According to ωB97M-V without VV10//ωB97X-D3(BJ), gaseous SeMePh (name: methyl(phenyl)selenium) has a dipole moment of 1.15 D.

According to rev-vdW-DF2, gaseous Y(bipy)(hfac)3 (from the crystal with space group P21/c, 8 formula units per primitive cell, hypothetical packing copied from the Dy analogue, an ordered model of a disordered crystal) has a dipole moment of 10.59 D, a mean Y-O bond length of 2.323 Å and a mean Y-N bond length of 2.518 Å.